DFT results

* H-terminated Si(001)-(2×1) except at the reaction site, reaction GeH3* → GeH* + H2(g) (elimination from an adsorbed fragment; the group's H leaves with one of its own H atoms) at the two atoms of one dimer (Si-GeH3 and Si-H), A = 2.36 nm² per surface cell: transition-state theory on r2SCAN+rVV10 (remark: not checked against measurements; a higher saddle may lie on the way; the surface rearranged as it relaxed) log10 of the rate constant of crossing the barrier in s⁻¹ (400 °C) 0.9, log10 of the rate constant of crossing the barrier in s⁻¹ (600 °C) 3.7, log10 of the rate constant of crossing the barrier in s⁻¹ (800 °C) 5.4, log10 of the rate constant of crossing the barrier in s⁻¹ (1000 °C) 6.7
* strained Si0.5Ge0.5(001)-(2×1):H, lattice-matched in plane to Si (−2.0%), with the reaction site excluded from the H coverage, reaction Si2H6(g) → SiH3* + SiH3* (dissociative adsorption) at the two atoms of one dimer (bare Si and bare Si), A = 2.36 nm² per surface cell: transition-state theory on HSE06-D3(BJ)//r2SCAN+rVV10 (remark: r2SCAN+rVV10 missed its lab check on barriers; a lower path may exist; one random arrangement of the alloy) log10 of the rate constant of crossing the barrier in s⁻¹ (from the adsorbed state, 800 °C) 9.3, log10 of the rate constant of crossing the barrier in s⁻¹ (from the adsorbed state, 1000 °C) 9.7